Simulation summary

Q: What does r2SCAN+rVV10 give for Hg2SeS [I-42d]?
A: The average Bader volume per Hg atom is 26.2 Å³, the average Bader volume per Se atom is 30.3 Å³ and the average Bader volume per S atom is 26.2 Å³.

Task: estimate the r2SCAN+U+rVV10 shifted to the HSE06 gap result for TiBr2 [P-3m1].
Answer: lowest photon energy with direct absorption coefficient α<sub>dir</sub> ≥ 1 μm⁻¹ 2.81 eV, calculated absorption onset energy minus bandgap 0.21 eV, lowest photon energy with direct absorption coefficient α<sub>dir</sub> ≥ 10 μm⁻¹ 2.83 eV, direct optical absorption coefficient α at λ = 589 nm 0.00 per μm and ideal solar cell efficiency for a 0.5 μm thick absorber with direct absorption only 5.0 %

Task: estimate the r2SCAN+U+rVV10 result for Br5 Cs1 Mn1 Rb2 [I4/mcm, No. 140].
Answer: largest local spin moment inside an integration sphere 4.40 μ_B

Q: What does r2SCAN+rVV10 give for Br6 In1 K2 Tl1 [R3, No. 146]?
A: The 3p-projected electron count per K site in the occupied bands is 6.0, the occupied K 3p band centre relative to the VBM is -12.43 eV, the 6s-projected electron count per Tl site in the occupied bands is 1.9, the occupied Tl 6s band centre relative to the VBM is -3.32 eV, the 6p-projected electron count per Tl site in the occupied bands is 0.9 and the 5s-projected electron count per In site in the occupied bands is 0.9.